Computed values

According to harmonic transition-state theory on rev-vdW-DF2, CH2CHCHC(ads) → CHCHCHC(ads) + H(ads) on the Ir(211) surface (remark: this method missed its lab check on barriers) has a log10 of the rate constant of the forward reaction in s⁻¹ at 200 °C of 8.9, a log10 of the rate constant of the forward reaction in s⁻¹ at 300 °C of 9.6, a log10 of the rate constant of the forward reaction in s⁻¹ at 400 °C of 10.1 and a base-10 logarithm of the per-site reverse rate constant in s⁻¹ at 300 °C and unit coverages of 6.2.
At the PBE0-D3(BJ)/SMD//B3LYP-D4 level, Si-Si bond cleavage in Si(SiH3)2F-SiH3 (a cluster model of silicon) by OH⁻ in aqueous solution (3 extra explicit H2O, [etchant] = 1 M, associative alternative to the lowest pathway found) (remark: this method missed its lab check) shows a free energy of activation ΔG_act (25 °C, max. rise from reactants or any prior minimum) of 28.3 kJ mol⁻¹.
At the PBE0-D3(BJ)/SMD//B3LYP-D4 level, Si–H bond cleavage in Si(SiH3)2(OH)-H (Si cluster model) by H2O in aqueous solution (in neat water with 3 additional explicit waters, associative route) (remark: this method missed its lab check; the change with temperature is unreliable) shows a common logarithm of the transition-state theory (TST) rate per bond per second in pure water at 80 °C of -1.9 and a common logarithm of the transition-state theory (TST) rate per bond per second in pure water at 160 °C of -0.8.
According to CCSD(T)//ωB97X-D3(BJ), the gas-phase dissociation GeH2MeCl → GeHMeCl + H (remark: not checked against measurements) has a ΔE_diss(0 K) of 3.57 eV.
At the DFT-HSE06 level, a defect pair of a magnesium dopant on a silicon site and an oxygen dopant on a nitrogen site in β-Si3N4 (charge +1, spin 1, on the N site with 3 Si at a mean 1.74 Å, about C1 symmetry, nucleus: Si with 4 N at 1.71 to 1.74 Å, 4.12 Å from the atom with the most spin) (remark: the isotropic part lacks core polarization) shows a ²⁹Si Fermi contact term of 13.3 MHz and an A_dip(²⁹Si) (A∥ = A_iso + 2A_dip) of 0.24 MHz.
At the PW6B95-D3(BJ)//ωB97X-D3(BJ) level, an intermediate of the gas-phase oxidative addition Rh(acac) + H2 → RhH2(acac) (triplet, with both the old and the new bonds; acac: acetylacetonate) (remark: not checked against measurements; a ground state's spin is unsure) shows a H_rel (298 K, separated reactants as zero) of -71.4 kJ mol⁻¹.
According to DFT-HSE06, a Si dangling bond (three Si back bonds) near the interface of Al-doped HfO2/SiO2/Si(001) (0.7 Å below the upper SiO2/Si(001) interface (interface 1), in the Si) (remark: one site in one model; this method failed its lab check) has a spacing of the (q/q−1) and (q+1/q) charge transition levels, U_eff = ε(q/q−1) − ε(q+1/q), at q = 0 of 0.84 eV.
At the r²SCAN-D4//ωB97X-D3(BJ) level, the unimolecular decomposition of TiBr2(g) to TiBr(g) and Br(g) (remark: not checked against measurements) shows a ΔE_diss(0 K) of 4.37 eV.
At the rev-vdW-DF2 level, CH3C(CH2)N(ads) → CH3C(CH)N(ads) + H(ads) on the Mo(321) surface (remark: not checked against measurements) shows an energy change of the surface reaction, each species adsorbed on its own of -0.55 eV.
At the r²SCAN+rVV10 level, a short-circuited metal-insulator-metal stack (metal: W(110), insulator: wurtzite AlN(0001)) (6 cation planes thick, bcc W strained to fit the film, abrupt single-domain model, planes counted from the interface that the polarization points away from) (remark: not checked against measurements) shows a layer-averaged cation Bader charge (cation layer 1) of 2.39 e, a layer-averaged cation Bader charge (cation layer 2) of 2.39 e, a layer-averaged cation Bader charge (cation layer 3) of 2.39 e, a layer-averaged cation Bader charge (cation layer 4) of 2.39 e, a layer-averaged cation Bader charge (cation layer 5) of 2.39 e and a layer-averaged cation Bader charge (cation layer 6) of 2.20 e.
According to r²SCAN+rVV10 on r²SCAN geometries, one impact of a neutral 15 eV Ar atom on adsorbate-free buckled-dimer Si(100)-p(2×2) surface (incident along the normal, aimed at a point 0.1 Å from the middle of the widest gap between the top atoms, on a line that passes 2.00 Å from Si 1.4 Å below the top and 0.10 Å from Si 2.7 Å below the top, slab at 0 K, at the moment of the greatest force on the projectile) (remark: not checked against measurements; one trajectory, not a mean) has a system potential energy measured from that of the unperturbed target and the free projectile of 9.09 eV.
At the HSE06 ΔSCF on r²SCAN geometries level, an O atom (neighbours Zn at 2.02 Å (which has 4 O), Zn at 2.04 Å (4 O), In at 2.13 Å (5 O), In at 2.57 Å (6 O), In at 2.62 Å (5 O); 1.77 Å from the defect) at an O vacancy (charge +2; the missing O was bonded to 3 In and 1 Zn; nearest metals In at 2.0 Å, In at 2.2 Å, In at 2.6 Å, Zn at 2.8 Å and Zn at 2.9 Å) in amorphous indium-zinc oxide (1:3 In:Zn) (remark: not checked against measurements; a learned potential made the glass; includes a lasting rearrangement of the glass; without the cell's charged background, about 0.2 eV higher per unit of positive charge) shows an oxygen 1s core-level binding energy minus its mean value in the film without defects of -0.02 eV.
At the DFT-HSE06 level, La_Hf in a stack of (001)-oriented m-HfO2 between (001)-oriented Ti3AlC electrodes (7-fold O-coordinated site in m-HfO2, 5.3 Å from the electrode's outermost plane at interface 1, 7.5×10¹³ cm⁻²) (remark: one site in one model; run without spin; a hybrid's energy for a metal is a doubtful reference; not checked against measurements) shows a formation energy at the electrode Fermi level, referenced to dhcp La and hcp Hf of -0.02 eV.
At the r²SCAN+rVV10 level, the reaction Si-O + H2O → Si-OH + H-O of one molecule with one Si-O bond in Na2Si2O5 glass (attack on Si in one SiO4 unit, breaking a representative 1.56 Å bond to O with 1 Si and 3 Na neighbors at 112°, 113° and 144° to that bond) (remark: not checked against measurements; a learned potential made the glass; other bonds change too; the search is unsure in glasses with a metal; includes a lasting rearrangement of the glass) shows an encounter complex energy relative to the infinitely separated molecule and glass of -0.51 eV.
According to r²SCAN+rVV10, Ag single atom on pristine 1T-phase ZrS2 monolayer, free-standing (at the highest point of the minimum-energy path through the sheet) has a sheet distortion energy (E_dist) of 3.24 eV.
According to transition-state theory on HSE06-D3(BJ)//r²SCAN+rVV10, Mo(CO)6 adsorbed on Si0.5Ge0.5(100)-(2×1) slab with one H adsorbed on each atom of the surface dimers (A = 1.22 nm² per cell) (remark: not checked against measurements; one random arrangement of the alloy) has a log10 k_des (k_des in s⁻¹) for desorption of the intact molecule at 150 °C of 11.1, a log10 k_des (k_des in s⁻¹) for desorption of the intact molecule at 250 °C of 12.2 and a log10 k_des (k_des in s⁻¹) for desorption of the intact molecule at 350 °C of 12.9.
According to r²SCAN+rVV10, trimethylamine adsorbed on amorphous SiO2 with 4.1×10¹⁴ OH/cm² (A = 1.45 nm² per cell) (remark: not checked against measurements; one patch of a glass that a learned potential made; the slab has a lower form) has an adsorption energy for molecular (undissociated) adsorption, negative if favourable of -1.02 eV.
At the PBEsol (partly with r²SCAN force constants) + T-matrix and Boltzmann transport level, zinc at an interstitial site in 4H-SiC (polytype 4H, defect charge +2, excl. free-carrier scattering, directional avg.) (remark: the same calculation in r2SCAN missed its lab check on dopants that give free carriers; the defect's scattering is probably a little low) shows a n_defect for a 10% reduction in κL at 300 K of 2e+18 cm⁻³ and a n_defect for a 50% reduction in κL at 300 K of 4.5e+19 cm⁻³.
At the LAK on r²SCAN geometries level, a Ga atom (neighbours O at 1.87, 1.88, 1.98, 1.99 and 2.01 Å; nearest metal Ga at 2.71 Å; 4.67 Å from the defect) at an O vacancy holding one H (charge 0; as H on metal; the missing O was bonded to 3 Ga and 1 Zn; nearest metals Ga at 1.6 Å, Ga at 1.9 Å, Ga at 2.3 Å, Zn at 2.7 Å and Ga at 3.4 Å) in amorphous Ga-Zn oxide (Ga:Zn = 5:1) (remark: not checked against measurements; a learned potential made the glass; the isotropic part lacks core polarization; this form is never the stable one in HSE06) shows a Fermi contact term of the ⁶⁹Ga nucleus of 26.3 MHz, a smallest-magnitude ⁶⁹Ga A-tensor principal value of 25.3 MHz, a principal ⁶⁹Ga hyperfine coupling constant of intermediate magnitude of 25.4 MHz and a principal ⁶⁹Ga HFCC (largest in magnitude) of 28.3 MHz.
At the r²SCAN+rVV10 level, a free-standing (011) film of 8 cation layers cut from polar orthorhombic (Pca21) ZrO2 (polar axis c, with 1 HF taken up on each face per 38 Å² cell) (remark: not checked against measurements; it may have no barrier to the lower form; only metastable) shows a mean nearest-neighbor cation–anion distance in cation layer 7 from the polarization's positive face of 2.136 Å and a mean nearest-neighbor cation–anion distance in cation layer 8 from the polarization's positive face of 2.094 Å.
According to BEEF-vdW on rev-vdW-DF2 geometries, an ordered monolayer of the sulfonic acid C6H6O3S (R-SO3H → RSO3* + H*, R = phenyl, H* on a surface anion) on clean alpha-Al2O3 (0001) (remark: this kind of calculation missed its lab check; at one density or more, includes a rearrangement of the surface) has a packing density with the lowest energy per molecule among 2.56, 3.41 and 5.11 of 3.41 molecules/nm².
According to scalar-relativistic r²SCAN, a two-atom system of uncharged Li and Cs in free space (interaction energy as a fraction of the bare internuclear repulsion, lowest state identified) (remark: not checked against measurements) has a screening function φ(1.4 Å) of 0.00797, a screening function φ(1.5 Å) of 0.00622, a screening function φ(1.6 Å) of 0.00486, a screening function φ(1.8 Å) of 0.00303, a screening function φ(2 Å) of 0.00200 and a screening function φ(2.2 Å) of 0.00140.
At the ωB97X-D3(BJ) level, gaseous RhH2Cl⁺ (doublet, rearranged, cation of: chlorodihydridorhodium) (remark: a ground state's spin is unsure) shows a shortest Rh–H distance of 1.648 Å and an internuclear separation R(Rh–Cl) of 2.111 Å.
According to r²SCAN+rVV10, one H2 molecule in borosilicate glass with four B to 15 Si (modelled as Si30B8O72) (at one cell's bottleneck, in a ring of 8 Si and 8 O atoms, centred 2.09 Å from the nearest atom of the undisturbed glass, closest contact H to O 2.41 Å, at the transition state) (remark: the glass is a bond-switching model) has a highest harmonic frequency from the guest-only partial Hessian of 4420 cm^-1, a 2nd highest harmonic vibrational wavenumber of the guest in the rigid glass of 690 cm^-1, a rigid-host harmonic frequency ω of guest mode 3 (in descending order of frequency) of 470 cm^-1, a 4th largest harmonic wavenumber of the guest species with the host immobilized of 290 cm^-1 and a 5th largest harmonic wavenumber of the guest species with the host immobilized of 200 cm^-1.
At the optB88-vdW//rev-vdW-DF2 level, SiH2Br adsorbed on Si/Ti-terminated C54-TiSi2(131) (axes a < b < c) (remark: the same calculation in rev-vdW-DF2 missed its lab check) shows a formation energy E_f with respect to gaseous SiH4, HBr and H2 of -2.47 eV.
According to LAK on r²SCAN geometries, an In atom (bonded to 4 O and 1 H; to 5 O without the defect; 2.18 Å from the defect) at an O vacancy holding one H (charge -1; as H on metal; the missing O was bonded to 3 In and 1 Zn; nearest metals In at 1.7 Å, Zn at 2.0 Å, In at 2.5 Å, In at 2.7 Å and In at 2.8 Å) in low-density amorphous InGaZnO4 (5.53 g/cm³) (remark: such values missed their lab check, which had only other elements; a learned potential made the glass; it may ionize in a larger cell; metals trap two of the electrons, and in HSE06 such forms are almost never as stable as charge +1) has a ¹¹⁵In NMR quadrupolar coupling parameter C_Q of -259 MHz.
According to r²SCAN+rVV10, one NH3 molecule in trigonally bonded (sp²) a-BN (static, min.-energy site, 1 cell, d(center–nearest atom) = 2.03 Å in pristine glass, min. contact d(N···B) = 1.53 Å) (remark: the glass is a bond-switching model; bonds of the glass change; for the intact gas, which may also react with the glass) has a 7th largest harmonic wavenumber of the guest species with the host immobilized of 960 cm^-1, a 8th largest harmonic wavenumber of the guest species with the host immobilized of 890 cm^-1, a 9th largest harmonic wavenumber of the guest species with the host immobilized of 660 cm^-1, a 10th largest harmonic wavenumber of the guest species with the host immobilized of 440 cm^-1, a 11th largest harmonic wavenumber of the guest species with the host immobilized of 340 cm^-1 and a 12th largest harmonic wavenumber of the guest species with the host immobilized of 220 cm^-1.
At the transition-state theory on rev-vdW-DF2//r²SCAN+rVV10 level, the reaction HfCp2Cl2 → C10H9Cl2Hf* + H* (by C-H scission; HfCp2Cl2 = dichlorobis(cyclopentadienyl)hafnium) at a full inhibitor layer of acetic acid (bound by AcOH → C2H3O2* + ½ H2; 7.6 per nm²), less one molecule per cell, on bare (0001) face of ruthenium (supercell area 1.57 nm², p_gas = 10 Pa) (remark: not checked against measurements; assumes that the H is carried off; with estimated vibrations) shows a log10(r_net / s⁻¹) per site at 150 °C, competing reactions neglected of -27.1, a log10(r_net / s⁻¹) per site at 250 °C, competing reactions neglected of -22.3 and a log10(r_net / s⁻¹) per site at 350 °C, competing reactions neglected of -19.0.
At the DFT (LDA) level, lithium- and silicon-codoped wurtzite GaN, with 8.33% and 16.7% of cation sites occupied, respectively (σ = 0, single SQS configuration, Ga36Si8Li4N48) (remark: not checked against measurements) shows a lattice parameter a of 3.113 Å and a c-axis length of 5.073 Å.
According to r²SCAN on r²SCAN+rVV10 geometries, a surface Rh atom (bonded to 9 Rh, and to Cl and Al of the adsorbate; 0.1 Å above the adsorbate-free surface's top heavy atom) beside the adsorbed product of the step AlCl3 → AlCl2* + Cl* on adsorbate-free Rh (111) facet (surface concentration Γ = 1.01 nm⁻²) (remark: the product may have lower forms) has an atoms-in-molecules (AIM) charge on Rh in the ground state of 0.06 e and a Bader charge on Rh in the core-hole state, including the charge of the hole of -0.06 e.
At the r²SCAN on HSE06 geometries level, a germanium vacancy in alpha-quartz GeO2 (charge -1, spin 1/2, about C1 symmetry, nucleus: O with 1 Ge at 1.77 Å, with the most spin) (remark: this charge is never the stable one) shows a ¹⁷O quadrupole coupling constant of -14.5 MHz and a spin-up minus spin-down electron count in the atom's Voronoi cell of 0.944 electrons.
At the LC-ωPBE-D3(BJ)/SMD//B3LYP-D4 level, the aqueous cleavage of the Si-Si bond of Si(SiH3)F2-SiH3 (a cluster model of silicon) by water (helped by NH3) (3 further explicit waters, etchant at 1 mol/L, associative path) (remark: this method missed its lab check; the change with temperature is unreliable) shows a base-10 logarithm of the per-bond Eyring rate in s⁻¹ at 80 °C and an etchant concentration of 1 mol L⁻¹ of 3.8.